We ran PET-OMat-S (machine-learned potential) on Zr5Mo (C2/m) and found that its lowest zone-center optical phonon frequency (negative if imaginary) is 51.93 cm-1.
We ran LDA on tetragonal CHN (I4mm) (under 1.5 GPa pressure) and found that its lowest zone-center optical phonon frequency (negative if imaginary) is 297.1 cm-1.